Simulation summary

Task: estimate the rev-vdW-DF2 result for a bilayer of GaSe-type Ga2SSe (Se-Ga-Ga-S from the bottom) on PtSe2 sliding from AbC AccA to AbC BaaB stacking (stacking sequence read from the bottom up, capital letters denote anions, lattice-matched by strain) (remark: not checked against measurements; sensitive to the choice of valence shells).
Answer: interlayer binding energy (in AbC BaaB stacking) 17.79 meV/Å², sliding barrier per unit cell out of AbC BaaB stacking 18.89 meV per unit cell, sliding barrier per area (out of AbC BaaB stacking) 1.592 meV/Å², energy barrier to sliding out of AbC AccA stacking 16.14 meV per unit cell and peak interlayer shear stress (out of AbC BaaB stacking) 363 MPa

Q: What does DFT (PBEsol) give for the band of the rock of CH3 bonded to Si (mixed with the antisymmetric Si-C stretch of CH3 bonded to Si; the 3rd highest in wavenumber of 3 such; one mode per cell) at the reacting site after the step O-H* + SiMe3(OMe) → O-SiMe2(OMe)* + CH4 on a-SiO₂ terminated by OH at an areal density of 4.1 nm⁻² (1.5 nm² per periodic cell) (remark: such values missed their lab check in r2SCAN+rVV10; one small patch, and a learned potential made the glass; the product may have lower forms)?
A: The harmonic frequency ω is 668 cm⁻¹.

Q: What does DFT (r2SCAN) give for Sr at the Si position in zinc-blende Ge₀.₅Si₀.₅ (F4̄3m) (host modeled as ordered, neutral charge state, relaxed off-site geometry similar to Sr_i + neighboring vacancy) (remark: rough, as its electronic state depends on the k-points; rough, as an atom is too loosely held to be harmonic; sensitive to a small gap between the defect's levels)?
A: The k_stretch(Sr–Ge) for the 2 nearest Ge neighbouring Sr or its starting site is 5.0 eV/Å² and the Sr–Ge bond-stretching force constant (3rd to 4th closest Ge atoms among the neighbours of Sr and of its original site) is 3.9 eV/Å².

Task: estimate the r2SCAN+rVV10 result for the etch step (*Si)(*SiH)2Si(OH) + H2O(g) + NH3(g) → (*SiH)2Si(OH)2 + *SiH + NH3(g) (H2O breaking the Si-Si back bond, with NH3 as the proton's relay) on Si(110) with a single hydrogen atom chemisorbed on each first-layer silicon atom (A_cell = 1.25 nm²) (remark: this method missed its lab check on barriers; a higher saddle may lie on the way; the saddle covers only a later part of the step).
Answer: energy barrier from the adsorbed reactants to the transition state 1.54 eV and transition-state energy minus the sum of the isolated reactant energies 0.60 eV

Task: estimate the RPBE//r2SCAN+rVV10 result for the etch step (*Ge)SiI3 → *GeI + SiI2(g) (SiI2 leaving) on Ge(111) with a single hydrogen atom chemisorbed on each first-layer germanium atom (A_cell = 1.25 nm²) (remark: r2SCAN+rVV10 missed its lab check on desorption).
Answer: rxn energy (to sep. products) 0.67 eV and desorption energy of the gas-phase product -0.06 eV

Task: estimate the TASK on r2SCAN+rVV10 geometries result for 2H-MoTe₂ (P63/mmc) substitutionally doped with nitrogen to 2.6×10²⁰ cm⁻³ (1% of the tellurium sites) (neutral dopants periodically arranged in the layered bulk, cell fixed to the undoped r2SCAN+rVV10 one, spin-orbit interaction omitted) (remark: not checked against measurements; its carriers are neither clearly free nor bound; the valence band edge is ill-defined).
Answer: calculated average minority-spin in-gap impurity band energy relative to the VBM 0.33 eV, calculated E_min − E_V for the minority-spin impurity band in the band gap 0.31 eV, calculated top of the spin-down (minority) in-gap impurity band, referenced to the valence band top 0.34 eV, fractional occupancy of the in-gap impurity band in the minority-spin channel 3 %, fraction of the minority-spin in-gap impurity band localized on N 9 % and contribution of the atoms neighboring N to the minority-spin in-gap impurity band 13 %

Task: estimate the optB88-vdW//rev-vdW-DF2 result for the H-elimination step cyclo[CH(O)CHCHCHCH]* → cyclo[CCHCH(O)CHCH]* + H* on an Rh(100) slab (remark: not checked against measurements).
Answer: energy of reaction with all species adsorbed separately 0.54 eV

Task: estimate the RPBE result for Mo substituting for Sc at the Σ11 (113)[1-10] symmetric tilt grain boundary in L12 Al3Sc (one solute atom per 1.11 nm²) (remark: not checked against measurements).
Answer: free-surface minus interface segregation energy per solute atom (Rice-Wang, negative = embrittling), with the most stable site on either fracture surface 0.17 eV

Task: estimate the optB86b-vdW result for a bilayer of α-In2Se3-type Al2Te3 (fourfold side down) in AbBcA AcCbA stacking (stacking notation starts at the bottom, capitals mark anions) (remark: not checked against measurements; rough, as the gap is nearly or fully closed; sensitive to the choice of valence shells).
Answer: total energy minus that of the AbBcA BaAcB stacking 94.56 meV per unit cell and distance from the top atomic plane of the lower layer to the bottom atomic plane of the upper layer 4.186 Å

Task: estimate the r2SCAN+rVV10 result for the band of the O-H stretch of weakly hydrogen-bonded OH bonded to two Hf (the higher in wavenumber of 2 such; one mode per cell) at the reacting site before the step O-HfCl3* + H2O → O-HfCl2(OH)* + HCl (earlier: HfCl4 binds at O-H and loses Cl as HCl) on amorphous HfO2 with 6.7 OH per nm² (1.2 nm² cell) (remark: such values missed their lab check in r2SCAN+rVV10; one small patch, and a learned potential made the glass).
Answer: harmonic frequency ω 3732 cm⁻¹ and harmonic freq. (deuterated, H → D) 2715 cm⁻¹

Task: estimate the LAK ΔSCF on r2SCAN geometries result for an In atom (neighbours O at 2.05, 2.05, 2.12, 2.16 and 2.31 Å; nearest metal Zn at 2.89 Å; 2.26 Å from the defect) at an O vacancy (charge +2; the missing O was bonded to 3 In and 1 Zn; nearest metals In at 2.3 Å, Zn at 2.4 Å, In at 2.7 Å, In at 2.8 Å and In at 3.0 Å) in a-In-Zn-O (cation ratio In:Zn = 2:1) (remark: not checked against measurements; a learned potential made the glass; includes a lasting rearrangement of the glass; without the cell's charged background, about 0.2 eV higher per unit of positive charge).
Answer: In 3d XPS binding energy shift vs. the mean over In atoms in the defect-free film 0.33 eV

Q: What does ωB97M-V/SMD//B3LYP-D4 give for HF-mediated Si–N bond cleavage in the SiF₃-NHSiF₃ cluster model of SiN_x in water (3 extra explicit H2O, [etchant] = 1 M, associative pathway) (remark: this method missed its lab check; the change with temperature is unreliable; ωB97M-V's Si-N barriers are far below those from measured etch rates)?
A: The Gibbs energy of activation at 80 °C taken as the largest increase from the reactants or any preceding minimum is 33.8 kJ/mol and the log10(k_Eyring/s⁻¹) per bond at 80 °C with 1 mol/L etchant is 7.9.

Task: estimate the DFT (r2SCAN) result for Si at the Al position in w-aluminum nitride (charge -1, Cs symmetry, atom: the defect's Si, with 3 N and 2 Al as neighbours).
Answer: ω_E (stiffest axis, all other atoms clamped) 536 cm⁻¹, single-atom vibrational frequency along the axis of intermediate stiffness with all other atoms frozen 516 cm⁻¹ and lowest principal Einstein frequency of the atom with the rest of the lattice held fixed 375 cm⁻¹

Task: estimate the ωB97X-D3(BJ) result for the gas-phase protonolysis TS for Sn(CH₃O)₃Cl + CH₃OH → Sn(CH₃O)₄ + HCl (singlet pathway).
Answer: r_H–Cl (forming bond) 1.43 Å and MBO(H···Cl) for the bond being formed 0.69

Task: estimate the harmonic transition-state theory on RPBE//rev-vdW-DF2 result for the SiCl₃–Cl bond-breaking step SiCl₄* → SiCl₃* + Cl* on Si-terminated TaSi₂(101̄2) with 3.9 N(CH₃)₂ nm⁻² preadsorbed (slab cell with a surface area of 1.53 nm²) (remark: the barrier may be too low, as DFT didn't follow the whole path; may be too fast, as any rise to the separated fragments isn't counted).
Answer: log10 of the reactive uptake coefficient at 300 °C, excluding site blocking by the layer -22.0

Q: What does hybrid DFT (HSE06) give for Zr at the Sc position complexed with N at the O position in cubic scandia (Ia3̄) (ground-state structure at each charge state q) (remark: its two charges lie on unlike sites or axes; not checked against measurements)?
A: The CTL (0/-2) referenced to the valence band edge, cell volume changed hydrostatically by -1.5% is 5.538 eV, the CTL (0/-2) referenced to the valence band edge, cell volume changed hydrostatically by +1.5% is 5.429 eV, the defect level (0/-2) above E_v with -2% biaxial strain in the (001) plane, in the energetically preferred orientation is 5.504 eV, the defect level (0/-2) above E_v with +2% biaxial strain in the (001) plane, in the energetically preferred orientation is 5.316 eV, the ε(0/-2) − E_VBM for the lowest-energy orientation under [110] uniaxial stress at -1% strain is 5.472 eV and the ε(0/-2) − E_VBM for the lowest-energy orientation under [110] uniaxial stress at +1% strain is 5.440 eV.

Q: What does r2SCAN+rVV10//rev-vdW-DF2 give for the elementary step SiCl₃N(C(CH₃)(NCH(CH₃)₂))(CH(CH₃)₂)(ads) → iPr-amd(ads) + SiCl₃(ads) on NiSi(010) with Ni/Si termination, indexed with axes b < a < c (iPr-amd: N,N'-diisopropylacetamidinate) (remark: not checked against measurements; a lower, chelated state may have been missed)?
A: The energy of reaction with all species adsorbed separately is -1.57 eV.

Task: estimate the DFT (LDA) result for polar orthorhombic (Pca21) Hf0.5Zr0.5O2 with Ge on 6.25% of the cation sites and Ce on 6.25% of the cation sites (stress-free, one quasi-random Hf14Zr14Ge2Ce2O64 cell, uniform polarization reversal with oxygen crossing the cation planes, through Pbcm) (remark: not checked against measurements).
Answer: ΔE_sw (switching barrier) 139.0 meV per formula unit, reaction energy of polarization switching, E_final − E_initial, without dopant rearrangement -5.6 meV per formula unit and half the switched polarization along c 76.2 μC/cm²

Task: estimate the DFT (r2SCAN) result for the 14 O atoms (those within 4 Å of the defect) at an O vacancy holding one H (charge +1; as H on metal; the missing O was bonded to 1 In, 1 Ga and 1 Zn; nearest metals Zn at 1.9 Å, In at 2.2 Å, In at 3.0 Å, Zn at 3.1 Å and Zn at 3.1 Å) in a-InGaZnO (In:Ga:Zn = 2:1:3) (remark: not checked against measurements; a learned potential made the glass; includes a lasting rearrangement of the glass; without the cell's charged background, about 0.2 eV higher per unit of positive charge).
Answer: mean initial-state chemical shift in O 1s binding energy with respect to the same sites in the defect-free host 0.06 eV

Q: What does DFT (r2SCAN) give for an O atom (bonded to 3 Ga; 3.24 Å from the defect) at an O vacancy holding two H (charge 0; as two H on metals; the missing O was bonded to 3 Ga; nearest metals Ga at 1.9 Å, Ga at 2.2 Å, Ga at 2.6 Å, Ga at 2.7 Å and Ga at 2.9 Å) in amorphous Ga2O3 (remark: not checked against measurements; a learned potential made the glass; with the core hole its sign may differ)?
A: The initial-state O 1s binding energy relative to the average for oxygen in the defect-free film is 0.42 eV and the O 1s BE shift (initial state only, same atom, defective minus pristine) is 0.16 eV.

Task: estimate the r2SCAN + T-matrix and Boltzmann transport result for Hf on Si's site in β-Si3N4 (P63/m) (charge -2, no free-carrier scattering, 1e20 defects/cm³) (remark: this method missed its lab check on dopants that give free carriers; the defect's scattering is probably a little low; this method makes the pure crystal's conductivity far too high).
Answer: average rate of phonon scattering by defects at 2 THz from bond-stiffness changes alone 1.7 ns⁻¹, average rate of phonon scattering by defects at 3 THz from bond-stiffness changes alone 38 ns⁻¹, average rate of phonon scattering by defects at 4 THz from bond-stiffness changes alone 62 ns⁻¹, average rate of phonon scattering by defects at 6 THz from bond-stiffness changes alone 250 ns⁻¹, average rate of phonon scattering by defects at 8 THz from bond-stiffness changes alone 200 ns⁻¹ and average rate of phonon scattering by defects at 12 THz from bond-stiffness changes alone 180 ns⁻¹

Q: What does DFT (r2SCAN) give for an O atom (bonded to 2 Ga and 2 Zn; 3.05 Å from the defect) at an O vacancy holding one H (charge +1; as H on metal; the missing O was bonded to 1 In, 2 Ga and 1 Zn; nearest metals Ga at 1.8 Å, In at 2.3 Å, Ga at 2.8 Å, Zn at 2.9 Å and Zn at 3.2 Å) in a-InGaZnO (In:Ga:Zn = 1:4:1) (remark: not checked against measurements; a learned potential made the glass; without the cell's charged background, about 0.2 eV higher per unit of positive charge; with the core hole its sign may differ)?
A: The initial-state O 1s binding energy relative to the average for oxygen in the defect-free film is -0.03 eV and the O 1s BE shift (initial state only, same atom, defective minus pristine) is 0.37 eV.

Task: estimate the r2SCAN ΔSCF result for a Ga atom (with a share of the trapped electrons; neighbours O at 1.87, 1.96 and 2.21 Å; nearest metal In at 2.68 Å; 1.25 Å from the defect) at an O vacancy (charge 0; the missing O was bonded to 1 In and 2 Ga; nearest metals Ga at 1.2 Å, In at 2.2 Å, Ga at 2.6 Å, Ga at 2.8 Å and Ga at 3.5 Å) in a-In-Ga-O (cation ratio In:Ga = 1:2) (remark: not checked against measurements; a learned potential made the glass).
Answer: Ga 2p XPS binding energy shift vs. the mean over Ga atoms in the defect-free film -0.48 eV

Task: estimate the r2SCAN+rVV10 result for antimony cluster (n = 3) on a bare ZrN(100) substrate (lowest total energy among the structures sampled, no cluster-surface reaction) (remark: this method missed its lab check; the program warned about an electronic state).
Answer: energy cost of splitting off one atom as an isolated adatom -0.15 eV

Q: What does r2SCAN-D4//rev-vdW-DF2 give for solid B3S3Br3 (SMILES BrB1SB(Br)SB(Br)S1) (molecular solid crystallizing in P21/c, primitive cell containing 4 formula units) (remark: the same calculation in rev-vdW-DF2 missed its lab check on differences between like compounds)?
A: The E_sub (no ZPE or thermal corrections) is 80.2 kJ/mol, the sublimation enthalpy ΔH_sub at 298 K is 75.6 kJ/mol and the van der Waals (D4) contribution to the static-lattice sublimation energy is 55.6 kJ/mol.

Task: estimate the hybrid DFT (HSE06) result for N at the O position in A-lanthana (total spin moment of 1 μB in the +2 charge state and 0 μB in the +1 charge state) (remark: one charge is never the lowest (negative U); the host also self-traps holes; such values missed their lab check).
Answer: spectral width of the emission at T = 0 K (h⁺ capture, initial q = +1) 0.48 eV

Q: What does LAK with a full core hole on r2SCAN geometries give for an O atom (neighbours Ga at 1.86 Å (which has 4 O), Ga at 1.86 Å (4 O), In at 2.13 Å (5 O)) in amorphous In-Ga oxide (In:Ga = 1:5) (defect-free, quenched sample 3, 1 eV broadening, energy scale calibrated to ZnO's measured peak) (remark: such values missed their lab check; a learned potential made the glass)?
A: The O K-edge absorption onset at a cross section of 0.25 Mb is 532.48 eV, the O K-edge absorption centroid position in the 528–548 eV window is 538.49 eV, the X-ray absorption peak energy E_p (O K edge, 1st of 2 peaks) is 535.5 eV and the E_peak (O K-edge XAS, 2nd of 2 peaks) is 540.0 eV.

Task: estimate the PBEsol on r2SCAN geometries result for the recoil ejection of Zn from the surface of bare wurtzite ZnO(10-10) (kick 50° from the outward normal at a random open azimuth to the Zn atom, which has 3 Zn-O bonds to the surface and lies 0.34 Å below the highest atom, 1.34 nm² cell at 0 K) (remark: not checked against measurements).
Answer: rigid dissociation energy for loss of neutral Zn (no atoms relaxed) 6.28 eV

Q: What does DFT (r2SCAN) give for an O atom (bonded to 1 In and 3 Zn; 2.65 Å from the defect) at interstitial H (charge -1; as a hydroxyl; nearest metals Zn at 2.3 Å, Zn at 2.4 Å, Zn at 2.5 Å, In at 2.9 Å and Zn at 2.9 Å) in a-InGaZnO (In:Ga:Zn = 5:1:6) (remark: such values missed their lab check; a learned potential made the glass; it may ionize in a larger cell; metals trap two of the electrons, and in HSE06 such forms are almost never as stable as charge +1; includes a lasting rearrangement of the glass)?
A: The ¹⁷O QCC (C_Q) is -1.49 MHz and the EFG tensor asymmetry is 0.83.

Task: estimate the ωB97X-D3(BJ) result for the gas-phase ligand exchange In(CH3)3 + Al(N(CH3)2)3 → In(N(CH3)2)(CH3)2 + Al(N(CH3)2)2(CH3).
Answer: 298 K reaction entropy at 1 bar 5.9 J/(mol K) and ZPE correction to ΔH_rxn 0.5 kJ/mol

Task: estimate the PBEsol on HSE06 geometries result for Ru at the Al position in sapphire (aluminum oxide) (charge +2, spin 3/2, about C3 symmetry, nucleus: Al with 6 O at 1.80 to 2.06 Å, 2.88 Å from the atom with the most spin, mean of 3 alike) (remark: the isotropic part lacks core polarization).
Answer: a_iso(²⁷Al) 5.73 MHz and ²⁷Al dipolar hyperfine coupling b (A_∥ = a_iso + 2b) 1.00 MHz

Q: What does r2SCAN on HSE06 geometries give for Ni on Mg's site in MgO (Fm-3m) (charge -1, spin 1/2, about D2h symmetry)?
A: The summed spin population Σρ(Mg) is 0.00 electrons, the summed spin population Σρ(Ni) is 0.93 electrons and the summed spin population Σρ(O) is 0.07 electrons.